Computed values

When WS2, doped with 10^17 cm⁻³ Nb, grown at 900 °C with anion share 0.75 is calculated with our DFT code (r2SCAN) (remark: in holes, at the solubility limit), the log10 of the doping limit per cm³ is 20.71. When gallium-doped germanium grown at 700 °C with a dopant concentration of 10^20.63 cm⁻³ is calculated with our DFT code (r2SCAN) (remark: in holes, at the solubility limit), the log10 of the doping limit per cm³ is 20.82. We ran VASP (PBEsol with hybrid band edges) on aluminum-doped 4H-SiC with a doping concentration of 10^17.9 cm⁻³, grown at 1900 °C, an anion share of 1 and a hydrogen pressure of 10^−1 bar (remark: hydrogen from H2 or its compound with the anion, whichever gives it the lower chemical potential; in holes, at the solubility limit) and found that its log10 of the doping limit per cm³ is 17.52. We ran HSE (33% exact exchange) defect energies in mass action on ZnTe, doped with 10^16.9 cm⁻³ Ag, grown at 620 °C with anion share 1 (remark: in holes, at the solubility limit) and found that its log10 of the doping limit per cm³ is 18.63.